When MgZnCu (space group Imma) (uniaxial strain ∥ [100]: +2.4%) is calculated with SevenNet-l3i5 (machine-learned potential), the E_strained − E_unstrained is 1.961 meV per atom and the tension-positive uniaxial stress is 1.663 GPa.

We ran PET-OMat-S (machine-learned potential) on ScTaMn4 (space group P-6m2) (+2.4% biaxial strain in the (0001) plane) and found that its E_strained − E_unstrained is 10.67 meV per atom and its half-trace of the in-plane stress tensor (compression negative) is 5.010 GPa.

When TiVO4 (space group P-421m) (uniaxial strain ∥ [110]: -1.5%) is calculated with SevenNet-l3i5 (machine-learned potential), the E_strained − E_unstrained is 2.503 meV per atom and the tension-positive uniaxial stress is -5.227 GPa.

We ran revTPSS on ordered In1.5Ga0.5S3 (space group R3) (+3% isotropic strain within the (0001) plane) and found that its E_strained − E_unstrained is 17.20 meV per atom and its half-trace of the in-plane stress tensor (compression negative) is 4.311 GPa.

When SrSn2As2 (space group R-3m) (+0.8% biaxial strain in the (0001) plane) is calculated with revPBE+D3(BJ), the E_strained − E_unstrained is 1.135 meV per atom and the half-trace of the in-plane stress tensor (compression negative) is 0.838 GPa.

We ran PET-MAD-S 1.6+D3(BJ) (machine-learned potential) on Na3Ba3BiP2 (space group P-6) (strained +3.6% in shear between [0001] and [11-20]) and found that its E_strained − E_unstrained is 3.330 meV per atom and its τ_shear is 0.957 GPa.

We ran PET-OMAD-S+D3(BJ) (machine-learned potential) on ordered Ba0.5Sr0.5TiO3 (space group I4mm) (uniaxial strain ∥ [100]: +1%) and found that its E_strained − E_unstrained is 1.029 meV per atom and its tension-positive uniaxial stress is 2.769 GPa.

We ran PBEsol on Mg2LaTaO6 (space group R-3) (+1% isotropic strain within the (0001) plane) and found that its E_strained − E_unstrained is 2.337 meV per atom and its half-trace of the in-plane stress tensor (compression negative) is 3.157 GPa.

We ran GFN1-xTB (tight binding) on WSSe (space group P-6m2) (+1% isotropic strain within the (0001) plane) and found that its E_strained − E_unstrained is 2.586 meV per atom and its half-trace of the in-plane stress tensor (compression negative) is 2.199 GPa.

We ran GFN1-xTB (tight binding) on a sheet of ordered W0.5Mo0.5Se2 (uniaxially strained by +2.4% along a shortest lattice vector, transverse dimensions unchanged) and found that its E_strained − E_unstrained is 5.006 meV per atom and its σ2D (uniaxial, tensile positive) is 2.030 N/m.

When gallium (space group Cmce) (ε = +2.4% along [010], all other strain components zero) is calculated with MACE-MPA-0 (machine-learned potential), the E_strained − E_unstrained is 2.797 meV per atom and the tension-positive uniaxial stress is 1.804 GPa.

When GeSi2 (space group P-3m1) (-2.4% isotropic strain within the (0001) plane) is calculated with GFN1-xTB (tight binding), the E_strained − E_unstrained is 14.92 meV per atom and the half-trace of the in-plane stress tensor (compression negative) is -4.534 GPa.

When GeSi2N4 (space group P21/m) (-3.6% equibiaxial strain in (001), other strain components zero) is calculated with PBEsol (remark: doubtful), the E_strained − E_unstrained is 53.00 meV per atom.

We ran PET-OMat-S+D3(BJ) (machine-learned potential) on VSnS4 (space group P3m1) (-1.5% isotropic strain within the (0001) plane) and found that its E_strained − E_unstrained is 4.029 meV per atom and its half-trace of the in-plane stress tensor (compression negative) is -2.190 GPa.

We ran MACE-MPA-0 (machine-learned potential) on CSi2 (space group P-3m1) (ε = +1.5% along [11-20], all other strain components zero) and found that its E_strained − E_unstrained is 1.768 meV per atom and its tension-positive uniaxial stress is 2.873 GPa.

We ran PET-OMat-S (machine-learned potential) on W2Mo (space group Fmmm) (uniaxial strain ∥ [100]: -1.5%) and found that its E_strained − E_unstrained is 4.402 meV per atom and its tension-positive uniaxial stress is -5.871 GPa.

We ran r2SCAN on BaSr2Ti3O9 (space group P4/mmm) (+0.8% isotropic strain within the (001) plane) and found that its E_strained − E_unstrained is 1.593 meV per atom and its half-trace of the in-plane stress tensor (compression negative) is 2.887 GPa.

We ran PBEsol on GeSi11 (space group Pmm2) (uniaxial strain ∥ [010]: +3%) and found that its E_strained − E_unstrained is 8.579 meV per atom and its tension-positive uniaxial stress is 4.405 GPa.

When NbO2 (space group I41/amd) (+1.5% biaxial strain in the (001) plane) is calculated with PET-OMat-S (machine-learned potential), the E_strained − E_unstrained is 10.25 meV per atom and the half-trace of the in-plane stress tensor (compression negative) is 8.494 GPa.

We ran LDA on ordered GeS0.5Se0.5 (space group Pmn21) (+2.4% isotropic strain within the (010) plane) and found that its E_strained − E_unstrained is 7.202 meV per atom and its half-trace of the in-plane stress tensor (compression negative) is 2.421 GPa.

When ordered AlAs0.5Sb0.5 (space group P3m1) (-3% equibiaxial strain in (0001), other strain components zero) is calculated with PBEsol, the E_strained − E_unstrained is 23.11 meV per atom and the half-trace of the in-plane stress tensor (compression negative) is -5.070 GPa.

We ran GFN1-xTB (tight binding) on SnSiGe2 (space group P3m1) (-1% biaxial strain in the (0001) plane) and found that its E_strained − E_unstrained is 2.111 meV per atom and its half-trace of the in-plane stress tensor (compression negative) is -1.293 GPa.

We ran rev-vdW-DF2 on tausonite (STO) (uniaxial strain ∥ [111]: +0.5%) and found that its E_strained − E_unstrained is 0.269 meV per atom and its tension-positive uniaxial stress is 1.417 GPa.

When TiWO5 (space group Pmn21) (-0.5% isotropic strain within the (001) plane) is calculated with PBE, the E_strained − E_unstrained is 0.453 meV per atom and the half-trace of the in-plane stress tensor (compression negative) is -1.114 GPa.

We ran GFN1-xTB (tight binding) on W2Mo2S5Se3 (space group P3m1) (+3% biaxial strain in the (0001) plane, other dimensions held) (remark: doubtful: it relaxed to a cell whose proportions differ from the given one's by over 8%) and found that its E_strained − E_unstrained is 19.00 meV per atom and its half-trace of the in-plane stress tensor (compression negative) is 5.350 GPa.

When K3SbS4 (space group Cmc21) (+1% biaxial strain in the (001) plane) is calculated with MACE-MPA-0 (machine-learned potential), the E_strained − E_unstrained is 0.569 meV per atom and the half-trace of the in-plane stress tensor (compression negative) is 0.287 GPa.

We ran MACE-MPA-0 (machine-learned potential) on MnFe3 (space group C2/m) (-0.75% uniaxial strain along [100]) and found that its E_strained − E_unstrained is 0.471 meV per atom and its tension-positive uniaxial stress is -1.944 GPa.

We ran PBEsol on rock-salt lutetium monosulfide (-1% isotropic strain within the (110) plane) and found that its E_strained − E_unstrained is 2.172 meV per atom and its half-trace of the in-plane stress tensor (compression negative) is -1.921 GPa.

When Ag3Cu3Sn2 (space group Amm2) (-1% isotropic strain within the (010) plane) is calculated with PBE (remark: doubtful), the E_strained − E_unstrained is 0.930 meV per atom.

When LiLaSb2 (space group P4/nmm) (-2.25% equibiaxial strain in (001), other strain components zero) is calculated with PBEsol, the E_strained − E_unstrained is 12.93 meV per atom and the half-trace of the in-plane stress tensor (compression negative) is -3.849 GPa.

We ran PBEsol on ordered AlP0.5Sb0.5 (space group R3m) (-1.5% isotropic strain within the (10-10) plane) and found that its E_strained − E_unstrained is 4.694 meV per atom and its half-trace of the in-plane stress tensor (compression negative) is -2.027 GPa.

We ran PET-MAD-S 1.6 (machine-learned potential) on breithauptite (nickel antimonide) (+2% equibiaxial strain in (0001), other strain components zero) and found that its E_strained − E_unstrained is 10.18 meV per atom and its half-trace of the in-plane stress tensor (compression negative) is 4.585 GPa.